Zr10Al3Sb3 (space group P-62m) was studied in r2SCAN, where its shear elastic modulus equals 63 GPa and its elastic modulus equals 160 GPa.

Mg5CdO6 (space group C2/m) was studied in r2SCAN+rVV10, where its shear elastic modulus equals 111 GPa and its elastic modulus equals 272 GPa.

Sc4Mg3Cu (space group P4/mmm) was studied in LDA, where its shear elastic modulus equals 29 GPa and its elastic modulus equals 76 GPa.

GdIn3 (space group Pm-3m) was studied in r2SCAN, where its shear elastic modulus equals 31 GPa and its elastic modulus equals 78 GPa.

Within r2SCAN+rVV10, AgIn5O8 (space group F-43m) is found to have a shear elastic modulus of 32 GPa and an elastic modulus of 89 GPa.

Within r2SCAN, ordered Zr2Ge0.125Si0.875 (space group I422) is found to have a shear elastic modulus of 96 GPa and an elastic modulus of 231 GPa.

MnPd3 (space group P4/mmm) was studied in r2SCAN, where its shear elastic modulus equals 65 GPa and its elastic modulus equals 171 GPa.

Within r2SCAN, MgIrSn (space group Pnma) is found to have a shear elastic modulus of 41 GPa and an elastic modulus of 108 GPa.

Within r2SCAN, LaPd (space group Cmcm) is found to have a shear elastic modulus of 18 GPa and an elastic modulus of 50 GPa.

scandium digermanate (space group P-1) was studied in r2SCAN, where its shear elastic modulus equals 59 GPa and its elastic modulus equals 158 GPa.

Sr2CaWO6 (space group P21/c) was studied in r2SCAN, where its shear elastic modulus equals 65 GPa and its elastic modulus equals 167 GPa.

Within r2SCAN, KAlSb4 (space group Pnma) is found to have a shear elastic modulus of 17 GPa and an elastic modulus of 41 GPa.

La2ZnO4 (space group Pnma) was studied in r2SCAN+D4, where its shear elastic modulus equals 39 GPa and its elastic modulus equals 102 GPa.

Within r2SCAN, IrPt3Al2 (space group Pmma) is found to have a shear elastic modulus of 110 GPa and an elastic modulus of 287 GPa.

LaZn2PN4 (space group I-42m) was studied in r2SCAN, where its shear elastic modulus equals 80 GPa and its elastic modulus equals 206 GPa.

KBePO4 (space group Pna21) was studied in r2SCAN, where its shear elastic modulus equals 40 GPa and its elastic modulus equals 98 GPa.